dissociation of adsorbed SiH3Cl into adsorbed SiH3 and adsorbed Cl on the Si-terminated (111) surface of NiSi2 precovered with 9.5 Cl per nm², 1.15 nm² surface supercell | optB88-vdW//rev-vdW-DF2 (remark: not checked against measurements; the surface itself rearranges; the layer rearranges into a higher form than its reference, and a lower one may exist) | reaction energy E_rxn, non-interacting separate adsorbates 1.21 eV
surface reaction Al(CH3)3Cl_ads → Al(CH3)2Cl_ads + CH3_ads on Ni2Al3(10-11), Al termination | optB88-vdW//rev-vdW-DF2 (remark: this method puts whole depositions too far uphill) | reaction energy E_rxn, non-interacting separate adsorbates -0.82 eV
the reaction H2* → 2 H* on Al/Ir-terminated IrAl(110) precovered with 3.9 Al per nm², 1.02 nm² cell | rev-vdW-DF2 (remark: not checked against measurements) | reaction energy E_rxn, non-interacting separate adsorbates -1.17 eV
clean (10-10) facet of AlN, etch step SOCl2(g) → Cl (on 1 Al) + SOCl (on 1 Al and 1 N), with the surface's Al-N formed, and Al-N parted (SOCl2 breaking its S-Cl bond), 0.93 nm² supercell | RPBE//r²SCAN+rVV10 (remark: not checked against measurements; a lower product lies off this path; crowded by its periodic images) | E_rxn (product minus isolated reactants) -3.43 eV
the reaction Ru(Me-amd)2* + O* → Ru(CH3NC(CH3)NCH2)(Me-amd)* + OH* on Ru(10-15), Me-amd: N,N'-dimethylacetamidinate | optB88-vdW//rev-vdW-DF2 (remark: this method puts whole depositions too far uphill) | reaction energy E_rxn, non-interacting separate adsorbates 0.24 eV
hydroxylated C-type (bixbyite) In2O3(111) with 3.4 bridging OH per square nanometre, etch step *In + *OH + HBr(g) → *In-Br + H2O(g) (HBr turning OH into H2O), 1.78 nm² supercell | HSE06-D3(BJ)//r²SCAN+rVV10 (remark: not checked against measurements) | ΔE_rxn with reactants and products at infinite separation -1.00 eV | energy of reaction for the most favourable site examined, with reactants and products at infinite separation -1.47 eV | final-state energy relative to the separated reactants (products still adsorbed) -1.97 eV
La2Si2O7 with an amorphous structure, reaction Si-O + HBr → Si-Br + H-O of one molecule with one Si-O bond, at one typical 1.63 Å bond of the attacked SiO4 unit, leaving O shared by 1 Si and 2 La, its other bonds at 103° and 134° to this one | PBE0-D3(BJ) on r²SCAN+rVV10 geometries (remark: the same calculation in r2SCAN+rVV10 missed its lab check on reaction energies; a learned potential made the glass; other bonds change too; the search is unsure in glasses with a metal; the molecule splits at another bond first) | ΔrE relative to the infinitely separated molecule and glass, negative if exoergic 0.70 eV
bare InP(110), reaction As (adatom) + P (top layer) → As (top layer) + P (adatom) (an adatom's exchange into the top layer), surface cell area 1.47 nm² | HSE06-D3(BJ)//r²SCAN+rVV10 (remark: not checked against measurements) | net energy change on reaction, ΔE 0.15 eV
hydroxylated monoclinic HfO2(-111), with 2.3 terminal OH and 2.3 bridging OH per nm², reaction O-H* + VCl4 → O-VCl3* + HCl (first ligand exchange), 1.31 nm² cell | r²SCAN+rVV10 (remark: not checked against measurements; other bonds change too) | energy of the separated products relative to the separated reactants -0.68 eV | reaction energy excluding product desorption (separated reactants to adsorbed products) -1.27 eV | product desorption energy 0.59 eV
the reaction N2H4* → 2 NH2* on Rh(211) precovered with 1.7 (Cp) per nm², 1.78 nm² cell | RPBE//rev-vdW-DF2 (remark: not checked against measurements; the search may have missed a lower arrangement of the layer) | reaction energy E_rxn, non-interacting separate adsorbates -2.27 eV
F-Ge(100) surface (2×1, 1 F on each dimer atom), etch step (*Ge)2GeF2 + H(g) → (*Ge)GeHF2 + *Ge• (H• breaking the Ge-Ge back bond; once the site has reacted with 1 F2), 1.28 nm² supercell | rev-vdW-DF2//r²SCAN+rVV10 (remark: not checked against measurements) | E_rxn (product minus isolated reactants) -1.48 eV | reaction energy from separated reactants to product at the most favorable site found -1.58 eV
BPSG with an atomic ratio B:P:Si = 3:2:14 (modeled as Si28B6P4O75), reaction Si-O + HCl → Si-Cl + H-O of one molecule with one Si-O bond, one representative site, d(Si–O) = 1.61 Å, ∠Si–O–Si = 150°, attacked Si bound to 4 O, leaving O to 2 Si | r²SCAN+rVV10 (remark: this method missed its lab check on reaction energies; the glass is a bond-switching model) | ΔrE relative to the infinitely separated molecule and glass, negative if exoergic 0.90 eV